- tetragonal GaNbMn₂ [P4/mmm]: r²SCAN 3d-projected electron count per Mn site in the occupied bands 5.7, centroid of the occupied Mn 3d PDOS (EF = 0) -2.62 eV, 4d-projected electron count per Nb site in the occupied bands 4.4, centroid of the occupied Nb 4d PDOS (EF = 0) -2.51 eV, 4s-projected electron count per Ga site in the occupied bands 1.2, centroid of the occupied Ga 4s PDOS (EF = 0) -7.29 eV
- tetragonal GaCoRh₂ [P4/mmm]: r²SCAN 4p-projected electron count per Ga site in the occupied bands 2.2, centroid of the occupied Ga 4p PDOS (EF = 0) -4.39 eV
- monoclinic MoMgSr₂O₆ [C2/m]: r²SCAN 4d-projected electron count per Mo site in the occupied bands 3.3, occupied Mo 4d band center relative to the valence band maximum -4.22 eV, 2p-projected electron count per O site in the occupied bands 5.1, occupied O 2p band center relative to the valence band maximum -2.02 eV
- monoclinic Al₂Ba₃As₄ [C2/c]: r2SCAN+rVV10 5p-projected electron count per Ba site in the occupied bands 6.0, occupied Ba 5p band center relative to the valence band maximum -13.31 eV, 3p-projected electron count per Al site in the occupied bands 1.9, 4s-projected electron count per As site in the occupied bands 1.6, occupied As 4s band center relative to the valence band maximum -9.97 eV, 4p-projected electron count per As site in the occupied bands 4.5